## NbCrMo [Imma, orthorhombic]
r²SCAN results
mean atomic volume: 15.5 Å³/atom

## TiW3 [R-3m, rhombohedral]
r²SCAN+rVV10+SOC results
mean atomic volume: 15.7 Å³/atom

## Pt4CuAl3 [Fmmm, orthorhombic]
EAM (force field) results
remark: doubtful: it relaxed to a cell whose proportions differ from the given one's by over 8%
mean atomic volume: 14.6 Å³/atom

## Li2TlI3 [P-4m2, tetragonal]
mBEEF results
mean atomic volume: 35.4 Å³/atom

## ordered Zr0.5Ti2.5Pt2Ni [Pm, monoclinic]
r²SCAN results
mean atomic volume: 15.8 Å³/atom

## Co2Ni2Cu [P-3m1]
PET-OMat-S (machine-learned potential) results
mean atomic volume: 11.0 Å³/atom

## Sr4MgIn3 [R-3m]
PBEsol results
mean atomic volume: 32.5 Å³/atom

## Rh5Sn [Cmmm]
r²SCAN results
mean atomic volume: 14.6 Å³/atom

## HfZr4C4N [I4/mmm, tetragonal]
PBEsol results
mean atomic volume: 12.5 Å³/atom

## PrZnSbO [P4/nmm, tetragonal]
r²SCAN results
remark: doubtful: the cell isn't fully relaxed
mean atomic volume: 21.1 Å³/atom

## Rh2Co5 [R-3m, rhombohedral]
PBEsol results
mean atomic volume: 11.6 Å³/atom

## BaIrNiCu [R3m]
MACE-MPA-0 (machine-learned potential) results
mean atomic volume: 21.8 Å³/atom